DFT (r2SCAN) predicts that Sc2Ni2Si (space group #71) has a λep of 0.467 and a mean free path of electrons at room temperature of 3.756 nm.
DFT (r2SCAN) predicts that TaWNb2P4 (space group #42) (on the lattice of TaWMo2P4) has a λep of 0.194 and a mean free path of electrons at room temperature of 13.58 nm.
DFT (PBEsol) gives Li2MgCd (space group Fm-3m) a λep of 0.392 and a mean free path of electrons at room temperature of 12.44 nm.
DFT (r2SCAN) predicts that VNiSi (space group #12) has a λep of 0.378 and a mean free path of electrons at room temperature of 3.703 nm.
DFT (r2SCAN) gives half-Heusler ZnNiSb a λep of 0.315 and a mean free path of electrons at room temperature of 13.43 nm.
DFT (r2SCAN) gives CaYGaSi (space group Amm2) a λep of 0.432 and a mean free path of electrons at room temperature of 4.506 nm.
DFT (r2SCAN) gives VW3 (space group #71) (on the lattice of TaW3) a λep of 0.180 and a mean free path of electrons at room temperature of 20.11 nm.
DFT (PBEsol) predicts that SrAg4In (space group #216) (on the lattice of SrPt4In) has a λep of 0.340 and a mean free path of electrons at room temperature of 8.358 nm.
DFT (r2SCAN) predicts that Y2Pt2Ag (space group #71) has a λep of 0.292 and a mean free path of electrons at room temperature of 8.327 nm.
DFT (r2SCAN) gives Li2PtIn (space group #216) a λep of 0.412 and a mean free path of electrons at room temperature of 11.20 nm.
DFT (PBEsol) gives Mg2PdAg (space group Fm-3m) a λep of 0.229 and a mean free path of electrons at room temperature of 22.06 nm.
DFT (r2SCAN) predicts that Ag2CuAl (space group P2/m) has a λep of 0.350 and a mean free path of electrons at room temperature of 14.97 nm.
DFT (r2SCAN) gives Mo2Pt3Ag3 (space group #38) (remark: doubtful) a λep of 0.876 and a mean free path of electrons at room temperature of 1.245 nm.
DFT (r2SCAN) predicts that Nb3In (space group #65) has a λep of 0.784 and a mean free path of electrons at room temperature of 3.634 nm.
DFT (r2SCAN) predicts that Pt2InZn (space group #47) has a λep of 0.251 and a mean free path of electrons at room temperature of 24.87 nm.
DFT (PBEsol) predicts that AgPt3 (space group Pmmm) has a λep of 0.358 and a mean free path of electrons at room temperature of 6.582 nm.
DFT (r2SCAN) predicts that TiPdSi2 (space group #31) has a λep of 0.570 and a mean free path of electrons at room temperature of 2.594 nm.
DFT (r2SCAN) predicts that ordered W1.5Mo1.5Al (space group #25) has a λep of 0.380 and a mean free path of electrons at room temperature of 6.400 nm.
DFT (PBEsol) gives TiCuZnAl (space group #216) (remark: doubtful: two programs disagree under PBEsol) a λep of 0.279.
DFT (r2SCAN) gives RuPtAgAl3 (space group #38) a λep of 0.625 and a mean free path of electrons at room temperature of 3.637 nm.
DFT (r2SCAN) gives La2AlSi2 (space group #71) a λep of 0.686 and a mean free path of electrons at room temperature of 3.801 nm.
DFT (PBEsol) predicts that OsIr3 (space group Cmmm) has a λep of 0.460 and a mean free path of electrons at room temperature of 7.323 nm.
DFT (r2SCAN) gives HfTaMo2 (space group Fm-3m) a λep of 0.746 and a mean free path of electrons at room temperature of 4.654 nm.
DFT (r2SCAN) predicts that TiWCu (space group #129) (+2.4% biaxial strain in the (110) plane) has a λep of 0.279 and a mean free path of electrons at room temperature of 8.794 nm.
DFT (PBEsol) predicts that CdZr3N (space group #47) (on the lattice of MgZr3N) has a λep of 0.363 and a mean free path of electrons at room temperature of 4.617 nm.
DFT (r2SCAN) predicts that Sc2ZrSe4 (space group Cmmm) has a λep of 0.646 and a mean free path of electrons at room temperature of 2.869 nm.
DFT (r2SCAN) predicts that ordered Ta0.5Nb0.5N (space group #51) has a λep of 0.189 and a mean free path of electrons at room temperature of 14.19 nm.
DFT (r2SCAN) predicts that LiZr3 (space group #59) (remark: doubtful) has a λep of 1.231 and a mean free path of electrons at room temperature of 1.188 nm.
DFT (r2SCAN) gives Nb3W5 (space group C2) a λep of 0.221 and a mean free path of electrons at room temperature of 19.18 nm.
DFT (r2SCAN) predicts that TiNbVN3 (space group Cm) has a λep of 0.406 and a mean free path of electrons at room temperature of 3.252 nm.
DFT (PBEsol) predicts that TaVGe (space group #69) (on the lattice of TaNbGe) (remark: doubtful) has a λep of 0.964 and a mean free path of electrons at room temperature of 1.316 nm.
DFT (r2SCAN) predicts that Hf2Ti2N3 (space group #44) has a λep of 0.516 and a mean free path of electrons at room temperature of 4.701 nm.